formula, space group, system, theory, remark, result
Al2 La5, C2/c, (010) face, r2SCAN meta-GGA, -, work function Φ 3.03 eV
BaCu9Sn4, I4/mcm, -, r2SCAN meta-GGA, -, mass density 8.37 g/cm3; decomposition energy ΔEd (compound minus competing phases) -3 meV per atom; cohesive energy (E_coh) 3.72 eV per atom; density of states at the Fermi level 0.18 per eV per atom
Cl2 K4 Se1, I41/amd, -, DD-r2SCANH with spin-orbit coupling, -, energy by which the lowest direct gap exceeds the band gap with the DD-r2SCANH functional 0.04 eV
Pr12 Se28 Si5, P1, -, r2SCAN+rVV10, 4f levels left out, calculated band gap 1.20 eV
double perovskite La2NiTiO6, -, "neutral missing oxygen atom (v_O), O-rich", r2SCAN+U, -, formation enthalpy 6.00 eV
Ca1 Co2 Si3, I4/mmm, -, r2SCAN+rVV10, -, shear modulus 70 GPa; Young's modulus of elasticity 178 GPa
Ag1 F3 Ni1, Cmcm, -, r2SCAN meta-GGA, -, shear modulus 24 GPa; Young's modulus of elasticity 67 GPa
orthorhombic praseodymium orthogallate, -, -, HSE06 hybrid DFT, 4f moments left out, net magnetization 0.00 μB per atom
Ag2InAlTe4, I-4, (101) surface, r2SCAN+rVV10, -, surface energy γ 0.41 J m-2
Ga1 O1 Sc3, Pm-3m, -, r2SCAN+rVV10, -, net magnetization 0.00 μB per atom
Ti6ON2, Pnnm, (111) surface, r2SCAN+rVV10, -, surface energy γ 2.76 J m-2
Mg2 O3 Zn1, I4/mmm, -, r2SCAN meta-GGA, -, net magnetization 0.00 μB per atom